- orthorhombic rubidium palladium oxide (Rb2PdO2) (Immm, no. 71), (0 1 0) surface, d_slab = 6.1 Å: HSE06 mean nearest-neighbour (NN) spacing 2.267 Å, film thickness measured between the outermost atomic centers 4.176 Å, min. internuclear distance 2.043 Å